Calculated properties

Task: estimate the r²SCAN result for nickel substituting for aluminum at the coincidence interface of NiAl(110) with N-terminated wurtzite-type AlN(000$\bar{1}$) (replacing the most compressed Al, coverage one antisite atom per 0.93 nm², 8:11 matching of surface cells, rotation 12.4°, AlN strain 3.7% and -2.7%) (remark: not checked against measurements; an idealized interface, with no sites tried inside the AlN).
Answer: segregation energy relative to a substitutional site in bulk NiAl (negative = favorable segregation) 0.25 eV

Task: estimate the r²SCAN result for the Mo_Ni substitution at the CSL Σ9 (221)[1$\bar{1}$0] symmetric tilt boundary in NiAl (CsCl structure) (solute at the most compressed Ni site of the GB, 1 atom per 0.74 nm²) (remark: not checked against measurements).
Answer: segregation energy relative to a substitutional site in bulk NiAl (negative = favorable segregation) 0.67 eV